| Compound | Space group | Case | Theory | Remark | Result |
|---|---|---|---|---|---|
| trigonal ordered In0.25Ga0.75Te0.5Se0.5 | P3m1, #156 | neutral tellurium vacancy (V_Te) (next to 3 Ga), periodic cell with 32 atoms | LDA | - | calculated gap between the highest occupied and lowest unoccupied levels 0.000 eV |
| monoclinic Mn2Mg3O5 | C2/m, #12 | neutral manganese-on-magnesium antisite defect (Mn_Mg) (site 2 of 2), periodic cell with 30 atoms | PBEsol | not the ground state; doubtful: the moment doesn't fit the electron count, so bands are partly filled on this k-mesh | calculated gap between the highest occupied and lowest unoccupied levels 0.000 eV |
| rhombohedral Mn3CdLi2O8 | R-3m, #166 | neutral manganese interstitial (Mn_i), periodic cell with 28 atoms | LDA+U | - | calculated gap between the highest occupied and lowest unoccupied levels 0.141 eV |
| orthorhombic ordered Mg0.75Zn0.25O | Cmmm, #65 | neutral magnesium vacancy (V_Mg) (site 1 of 2), periodic cell with 32 atoms | B3LYP | - | calculated gap between the highest occupied and lowest unoccupied levels 0.000 eV; M_tot per cell 2 μB; maximum site-projected spin moment 0.255 μB |
| cubic strontium disilicide | P4_332, #212 | antimony substituting for silicon (Sb_Si), 1 out of 16 | PBE+D3(BJ) | - | calculated gap between the highest occupied and lowest unoccupied levels 0.000 eV |
| monoclinic Al3GaIn2N6 | Cm, #8 | neutral aluminum vacancy (V_Al) (site 1 of 3), periodic cell with 36 atoms | PBEsol | - | calculated gap between the highest occupied and lowest unoccupied levels 0.000 eV |
| orthorhombic RuAsP | Pmn2_1, #31 | cobalt substituting for ruthenium (Co_Ru), 1 out of 8 | LDA | doubtful: the moment doesn't fit the electron count, so bands are partly filled on this k-mesh | calculated gap between the highest occupied and lowest unoccupied levels 0.000 eV |
| Ge3Si7 | P1 | neutral Ge vacancy (site 3 of 3), 30-atom cell | PBE | - | calculated gap between the highest occupied and lowest unoccupied levels 0.000 eV |
| atokite (SnPd3) | - | neutral tin vacancy (V_Sn), periodic cell with 32 atoms | PBE | - | calculated gap between the highest occupied and lowest unoccupied levels 0.000 eV |
| Ge2Si | P3m1 | under +4.5% of biaxial strain in the (0001) plane ({111} on the underlying cubic axes) | mBJ | - | calculated gap between the highest occupied and lowest unoccupied levels 0.115 eV |
| orthorhombic ordered Sn0.125Si0.375Ge0.5 | Amm2, #38 | arsenic substituting for germanium (As_Ge) (next to 4 Si), 1 out of 16 | PBEsol | - | calculated gap between the highest occupied and lowest unoccupied levels 0.000 eV |
| cubic PbCa3F8 | Pm-3m, #221 | neutral oxygen interstitial (O_i), periodic cell with 24 atoms | HSE06@PBE | - | calculated gap between the highest occupied and lowest unoccupied levels 4.242 eV |
| 4H-silicon carbide | - | neutral carbon interstitial (C_i), periodic cell with 72 atoms | HSE06@PBE | - | calculated gap between the highest occupied and lowest unoccupied levels 0.993 eV; M_tot per cell 1.996 μB; maximum site-projected spin moment 0.219 μB |
| cubic MgLi2Si | P-43m, #215 | neutral magnesium vacancy (V_Mg) (next to 8 Li, 2 Mg and 4 Si), periodic cell with 32 atoms | PBEsol | - | calculated gap between the highest occupied and lowest unoccupied levels 0.000 eV |
| tetragonal BAlSb2 | P-4m2, #115 | - | r²SCAN+D3(BJ) | - | calculated gap between the highest occupied and lowest unoccupied levels 0.104 eV |
| thortveitite-type manganese pyrovanadate | - | neutral oxygen vacancy (Vac_O) (4-fold site), periodic cell with 33 atoms | SCAN | - | calculated gap between the highest occupied and lowest unoccupied levels 0.000 eV |
| YSc4N5 | I4/m | - | TPSS | - | calculated gap between the highest occupied and lowest unoccupied levels 0.112 eV |
| rhombohedral silicon | R-3m, #166 | neutral copper interstitial (Cu_i), -2% biaxial strain in the (111) plane, 32-atom supercell | LDA | - | calculated gap between the highest occupied and lowest unoccupied levels 0.000 eV |
| In2AlAsSb2 | P3m1 | Mg substituting for In (next to 1 As and 3 Sb), under +2% of biaxial strain in the (0001) plane (on the ordered crystal's own axes), 1 in 8 | LDA | - | calculated gap between the highest occupied and lowest unoccupied levels 0.000 eV |
| orthorhombic TaAgS3 | Pnma, #62 | calcium substituting for silver (Ca_Ag), 25% Ca-doped | HSE06 | doubtful: the step to a band edge, which was taken from another method's bands, may not hold here | calculated gap between the highest occupied and lowest unoccupied levels 0.000 eV |
| triclinic platinum diiodide | P-1, #2 | bismuth substituting for platinum (Bi_Pt), 1 out of 12 | PBE | - | calculated gap between the highest occupied and lowest unoccupied levels 0.000 eV |
| hexagonal HgKAs | P6_3/mmc, #194 | - | HSE03 | - | calculated gap between the highest occupied and lowest unoccupied levels 0.000 eV |
| InOBr | Pmmn | S substituting for Br, 12.5% S | PBE0@PBE | - | calculated gap between the highest occupied and lowest unoccupied levels 2.369 eV; M_tot per cell 1 μB; maximum site-projected spin moment 0.453 μB |
| stishovite (silicon dioxide) | - | phosphorus substituting for oxygen (P_O), biaxial ε∥ = -3.6% on (001), doping level 1/16 | PBE0@PBE | - | calculated gap between the highest occupied and lowest unoccupied levels 2.500 eV; M_tot per cell 1 μB; maximum site-projected spin moment 0.330 μB |